Computed values

According to rev-vdW-DF2, H elimination from adsorbed Ru(dmbd)(CO)$_3$, Ru(dmbd)(CO)$_3$* → Ru(CH$_3$C(CH$_2$)C(CH$_2$)CH$_2$)(CO)$_3$* + H*, on Ru(10$\bar{1}$5) at a NH precoverage of 5.9 nm⁻² (1.69 nm² cell, dmbd: 2,3-dimethylbutadiene) (remark: this method missed its lab check on clean surfaces' barriers; the barrier may be far too high, as the path may not begin at the reactant's lowest pose; the layer rearranges into a higher form than its reference, and a lower one may exist; the search may have missed a lower arrangement of the layer; the clean surface was searched harder than the layer; further bonds break past the saddle) has a difference in gas-referenced transition-state energy between the covered and clean surfaces (covered − clean) of 1.76 eV.

According to optB88-vdW//rev-vdW-DF2, the reaction Ir(hfac)(CO)2* → Ir(CO)2* + hfac* on Ir(111) precovered with 4.3 C2H5 per nm² (1.61 nm² cell, hfac: hexafluoroacetylacetonate) (remark: the same calculation in rev-vdW-DF2 missed its lab check on clean surfaces' barriers; the barrier may be too high, as the path starts above the reactants' lowest state; the clean surface's value is doubtful) has a difference in gas-referenced transition-state energy between the covered and clean surfaces (covered − clean) of 2.23 eV.

According to TASK on r²SCAN geometries, hexagonal wurtzite CdSe (P6₃mc) containing 4.9×10²⁰ Br per cm³ on Se sites, 2.78% of them (ordered doping with neutral centers, lattice parameters constrained to undoped r2SCAN+rVV10 values, excluding spin-orbit coupling) (remark: not checked against measurements) has a no. of mobile electrons per dopant atom of 1.

At the HSE06 on r²SCAN+rVV10 geometries level, orthorhombic antipolar HfO$_2$ (space group No. 61, Pbca) containing holmium on 18.8% of its cation sites and charge-balancing oxygen vacancies on 4.69% of its O sites (0 GPa, Hf$_{26}$Ho$_6$O$_{61}$ quasirandom supercell, single configuration) (remark: not checked against measurements; the polar phase is strongly distorted; a more distorted form of the stress-free antipolar phase is lower; 4f levels left out) shows a highest occupied level relative to that of the polar Pca2_1 phase, aligned at the anions of -0.13 eV and an E$_{CBM}$ − E$_{CBM}$(polar Pca21 phase), aligned at the anions of -0.10 eV.

According to PBE0-D3(BJ) on r²SCAN+rVV10 geometries, the reaction Si-C + CH3OH → Si-OCH3 + H-C of one molecule with one Si-C bond in amorphous Si$_{28}$B$_{24}$N$_{54}$C$_8$H$_{10}$ cell representing SiBCN with 8 at.% H (at the bond with the lowest TS energy found) (remark: barely checked against measurements; the glass is a bond-switching model; this glass's gap and easiest reactions may be those of defects; probably about 0.2 eV too low, to judge by coupled cluster on molecules; the molecule may have easier ways to react; the attacked bond doesn't fully break) has an activation barrier ΔE‡ referenced to the molecule's most stable precursor state at the bond of 0.81 eV.

At the BEEF-vdW on rev-vdW-DF2 geometries level, an ordered monolayer of the silanetriol C11H27NO3Si (O-H* + R-Si(OH)3 → O-Si(OH)2R* + H2O, R = 11-aminoundecyl) on α-quartz SiO2(0001) with 9.7 geminal silanols per nm² (remark: this kind of calculation missed its lab check; the silanes aren't cross-linked; at one density or more, includes a rearrangement of the surface) shows a more stable of the coverages 3.25 and 4.87 by energy per molecule of 3.25 molecules/nm².

At the r2SCAN level, substitutional Nb on the W site complexed with a W vacancy defect (Nb$_{W}$–Vac$_{W}$) in 2H-tungsten disulphide (space group P6$_3$/mmc, No. 194) (2H polytype, at the measured lattice, charge -1, atom: S with 1 W at 2.36 Å and 1 Nb at 2.40 Å, 2.4 Å from the defect) shows a ground-state Bader charge of S of -0.66 e and a shift in the QTAIM atomic charge of S from its value in the defect-free crystal of 0.02 e.

At the ωB97M-V/SMD//B3LYP-D4 with no outer waters level, the aqueous conversion of [Mn(H3SiO4)2(H2O)4] (octahedral, sextet, ligand bound by 2 O, protonated at O ×6) to [Mn(H3SiO4)2(H2O)3] (trigonal bipyramidal, sextet, ligand bound by 2 O, protonated at O ×6) (balanced by liquid water; ligand, in any protonation state: silicate) (remark: not checked against measurements) shows a ΔG°(25 °C) of 1.2 kJ mol⁻¹.

According to LDA, cubic rocksalt (B1) Zn$_{0.67}$Mg$_{0.33}$O doped with aluminum on 12.5% of the cation sites, charge-balanced by vacancies on 6.25% of the cation sites (0 GPa, Zn$_{23}$Mg$_{16}$Al$_6$O$_{48}$ quasirandom supercell, single configuration) (remark: not checked against measurements) has a cell parameter a of 4.161 Å.

According to r²SCAN+rVV10, polar orthorhombic (Pca21) Hf0.5Zr0.5O2 with uncompensated vacancies on 3.12% of the O sites ((111) film at 0% biaxial strain, one quasi-random Hf16Zr16O62 cell, uniform polarization reversal with the polar and spacer layers swapping roles) has an average volume per cation in the transition-state structure of 33.42 Å³ and a calculated E$_{gap}$ (at the transition state) of 1.4 eV.

According to HISS, a Si dangling bond (backed by three O) with added SH near the interface of SiO2 on Si0.5Ge0.5(001) strained to Si (3.2 Å from interface 2 on the amorphous SiO$_2$ side) (remark: one site in one model; shallow levels aren't counted; a lower structure may be missing; its depth differs with its charge) has a stable charge state for E$_F$ from E$_V$ to E$_C$ in Si$_{0.5}$Ge$_{0.5}$ of 0.00 e.

According to G0W0@ωB97X-D3(BJ)//ωB97X-D3(BJ), gaseous Cu(PF3) (name: (trifluorophosphine)copper) (remark: not checked against measurements) has an electron binding energy of occupied level 1, numbered downward from the highest with degenerate levels taken together of 6.3 eV, an electron binding energy of occupied level 2, numbered downward from the highest with degenerate levels taken together of 9.6 eV, an electron binding energy of occupied level 3, numbered downward from the highest with degenerate levels taken together of 10.0 eV, an electron binding energy of occupied level 4, numbered downward from the highest with degenerate levels taken together of 10.2 eV, an electron binding energy of occupied level 5, numbered downward from the highest with degenerate levels taken together of 13.9 eV and an electron binding energy of occupied level 6, numbered downward from the highest with degenerate levels taken together of 16.6 eV.